Computed values

Calculations on ThZrO4 [C2/c, monoclinic] with HSE yield a calculated direct gap E_g^dir of 6.16 eV.
With HSE, we obtain for Ca5Mg4V6O24 [I4122] an E_f of -2.85 eV atom⁻¹.
Calculations on HfTi8Si15O48 [P1, triclinic] with r2SCANh yield an E_f of -3.14 eV atom⁻¹.
With r2SCAN+rVV10, we obtain for La24AcAs23 [I4/mmm, tetragonal] a volume per atom of 26.4 A^3/atom.